B3LYP-D4/C-PCM with 12 explicit outer waters run on [Ti(C5H7O2)2(H2O)2]²⁺(aq), octahedral, singlet, ligand bound by 4 carbonyl O; ligand, in any protonation state: acetylacetonate finished: mean d(Ti–O_CO) = 1.942 Å, ⟨r(Ti–OH2)⟩ = 1.978 Å, no. of H-bonds donated to outer H₂O = 4, number of H-bonds accepted from outer-shell waters = 2